[hybrid DFT (HSE06)] Pb7SiO16 (space group Immm): calculated Eg = 0.24 eV
[DFT (r2SCAN)] CuSbAs2 (space group I-42d): calculated Eg = 0.00 eV
[DD-r2SCANH with spin-orbit coupling] InGaSeS2 (space group Cmc21): calculated Eg = 2.78 eV
[hybrid DFT (HSE06)] Li2EuGeS4 (space group I-42m): calculated Eg = 2.13 eV [measured: band gap = 2.54 eV (tetragonal)]
[DFT (r2SCAN)] Na2UTeO7 (space group Imma): calculated Eg = 2.14 eV
[TASK] Sr3Ga2P4 (space group C2/c): calculated Eg = 2.05 eV
[hybrid DFT (HSE06)] ThRu2P2 (space group Pnma): calculated Eg = 0.56 eV
[hybrid DFT (HSE06)] Li2SnSiS4 (space group I-42m): calculated Eg = 2.56 eV